Relaxed structures from a DFT study of the gas-phase protolysis NiCl2 + HN(CH3)2 → Ni(N(CH3)2)Cl + HCl

They can include metastable forms and fragments. Learned potentials proposed many of the starting structures.

The reactants' complex (2 C, 2 Cl, 7 H, 1 N and 1 Ni atoms, triplet), relaxed in ωB97X-D3(BJ):
13
pbc="F F F"
Ni -1.562 -0.351 1.096
Cl -1.612 1.025 2.736
Cl -2.21 -1.9 -0.23
C -0.105 0.887 -1.08
H -0.555 0.128 -1.735
H -0.817 1.716 -0.959
H 0.821 1.269 -1.543
N 0.165 0.279 0.234
H 0.491 0.998 0.874
C 1.162 -0.802 0.163
H 2.108 -0.446 -0.28
H 0.755 -1.618 -0.45
H 1.358 -1.185 1.174
